Zr at the Σ7 (111) twist grain boundary in fcc Cu, substituting on the most compressed Cu site, one solute atom per 1.16 nm² / r2SCAN meta-GGA (remark: this method missed its lab check) / dopant or impurity segregation energy, bulk Cu substitutional site as zero (negative if trapped) -0.08 eV